DFT results

formula; symmetry; system; functional; remark; result
dimerized Si(100)-(2×1) slab with one Si–OH and one Si–H bond per dimer (all Si–OH on the same side of the row); -; band of the Si-O stretch of OH bonded to Si (one mode per cell) at the reacting site after the step O-H* + O-MoO2Cl* → (O)2MoO2* + HCl (earlier: MoO2Cl2 binds at O-H and loses Cl as HCl), 1.2 nm² per periodic cell; rev-vdW-DF2; the product may have lower forms; harmonic wavenumber 767 cm-1
amorphous SiO2 with 4.1 OH per nm²; -; "band of the twist of CH2 bonded to C and Si (mixed with the rock of CH3 bonded to C; the higher in wavenumber of 2 such; one mode per cell) at the reacting site after the step O-H* + O-Si(nPr)Cl2* → (O)2Si(nPr)Cl* + HCl (earlier: Si(nPr)Cl3 binds at O-H and loses Cl as HCl), 1.5 nm² cell"; r2SCAN+rVV10; "such values missed their lab check in r2SCAN+rVV10; one small patch, and a learned potential made the glass; the product may have lower forms"; "harmonic wavenumber 1239 cm-1; harmonic wavenumber with D in place of H 1006 cm-1"
bare Mo(110); -; "band of the bend of CH bonded to two C and Mo (the lower in wavenumber of 2 such; one mode per cell) at the reacting site before the step C5H5* → C5H4* + H* (earlier: Cp is adsorbed alone), 1.1 nm² cell"; rev-vdW-DF2; such values missed their lab check in r2SCAN+rVV10; harmonic wavenumber 663 cm-1
clean Co(0001) surface; -; band of the C-H stretch of CH bonded to two C and two Co (one mode per cell) at the reacting site after the step aniline → NHPh* + H* (aniline dissociates at a bond to H), 0.8 nm² per periodic cell; r2SCAN+rVV10; "such values missed their lab check in r2SCAN+rVV10; the product may have lower forms"; "harmonic wavenumber 2993 cm-1; anharmonic wavenumber (Morse estimate) 2855 cm-1; harmonic wavenumber with D in place of H 2207 cm-1"
4H-SiC; P63mc; Sc on Si's site next to Si on C's site, 4H polytype, charge +3, Cs symmetry, local vibrational mode: the highest of 3, mostly of atoms other than the defect's Si, in a phonon gap; PBEsol at r2SCAN's lattice; its lab check passed, but had no case like this; harmonic wavenumber 687 cm-1
clean Ru(0001) surface; -; "band of the antisymmetric N-C stretch of CH3 bonded to N (mixed with the rock of CH3 bonded to N; the 3rd highest in wavenumber of 3 such; 2 modes per cell) at the reacting site after the step Ti(NMe2)4 → Ti(NMe2)3* + NMe2*, 1.0 nm² per periodic cell"; DFT (PBEsol); "such values missed their lab check in r2SCAN+rVV10; the product may have lower forms"; harmonic wavenumber (intensity-weighted mean) 1005 cm-1
clean hexagonal La₂O₃(0001); -; "band of the torsion of CH3 bonded to N (mixed with the skeletal bend at N bonded to two C and two La; one mode per cell) at the reacting site after the step SiMe3(NMe2) → SiMe3* + NMe2*, 1.2 nm² per periodic cell"; r2SCAN+rVV10; "such values missed their lab check in r2SCAN+rVV10; the product may have lower forms; less sure, as it couples to atoms that were held"; "harmonic wavenumber 303 cm-1; harmonic wavenumber with D in place of H 263 cm-1"
β-phase Si₃N₄ (0001) surface with areal densities of 6.0 NH₂/nm² and 6.0 NH/nm²; -; "band of the rock of CH3 bonded to Si (mixed with the antisymmetric Si-C stretch of CH3 bonded to Si; the 3rd highest in wavenumber of 3 such; one mode per cell) at the reacting site after the step N-H* + SiMe3Cl → N-SiMe2Cl* + CH4, 1.5 nm² per periodic cell"; r2SCAN+rVV10; "such values missed their lab check in r2SCAN+rVV10; the product may have lower forms"; "harmonic wavenumber 691 cm-1; harmonic wavenumber with D in place of H 544 cm-1"